| crystal | space group | system | theory | remark | local spin population from Voronoi analysis [electrons] |
|---|---|---|---|---|---|
| monoclinic HfO2 | P21/c | vanadium (V, which isn't a vacancy) on Hf's site, charge -1, spin 1, about C1 symmetry, nucleus: V with 7 O at 2.02 to 2.30 Å, part of the defect and with the most spin | DD-PBE0 on HSE06 geometries | - | 1.888 |
| 4H-carborundum | P6₃mc | pair made of As on the Si site and Si on the C site (As_Si–Si_C), 4H polytype, charge 0, spin 1/2, on the hexagonal site of C and the quasi-cubic site of Si, about Cs symmetry, nucleus: Si with 3 Si at 2.16 to 2.18 Å and 1 As at 2.21 Å, part of the defect, 2.21 Å from the atom with the most spin | DD-PBE0 on HSE06 geometries | this charge is never the stable one | 0.001 |
| β-trisilicon tetranitride | - | pair made of Si on the N site and Ti on the Si site (Si_N–Ti_Si), charge +3, spin 1, on the N site with 3 Si at a mean 1.74 Å, about Cs symmetry, nucleus: Si with 4 N at 1.70 to 1.79 Å, 3.13 Å from the atom with the most spin, mean of 2 alike | DD-PBE0 on HSE06 geometries | - | 0.004 |
| hafnon (hafnium(IV) silicate) | - | pair made of N on the O site and Si on the Hf site (N_O–Si_Hf), charge -2, spin 1/2, about C1 symmetry, nucleus: Hf with 7 O at 2.12 to 2.29 Å and 1 N at 2.15 Å, 3.05 Å from the atom with the most spin | PBEsol on HSE06 geometries | - | 0.005 |
| zinc blende SiGe | F4̄3m | Re on the Si site (Re_Si), an ordered alloy, charge 0, spin 1/2, about D2d symmetry, nucleus: Re with 4 Ge at 2.42 to 2.43 Å, part of the defect and with the most spin | DD-PBE0 on HSE06 geometries | - | 0.835 |
| germanium-I | - | C–vacancy pair (C_Ge–Vac_Ge), at the measured lattice, charge -2, spin 1, about Cs symmetry, nucleus: Ge with 4 Ge at 2.46 to 2.49 Å, 7.11 Å from the atom with the most spin, mean of 2 alike | DD-PBE0 on HSE06 geometries | - | 0.036 |
| HfZrO4 | Pc | La on Hf's site next to Ta on Hf's site, polar orthorhombic phase, Hf and Zr in alternate (001) planes, charge -1, spin 1/2, about C1 symmetry, nucleus: Ta with 7 O at 1.97 to 2.32 Å, part of the defect and with the most spin | r2SCAN on HSE06 geometries | - | 0.626 |
| zinc blende gallium monophosphide | - | Cr on the Ga site (Cr_Ga), charge -2, spin 5/2, about Td symmetry, nucleus: Cr with 4 P at 2.40 Å, part of the defect and with the most spin | DD-PBE0 on HSE06 geometries | - | 4.108 |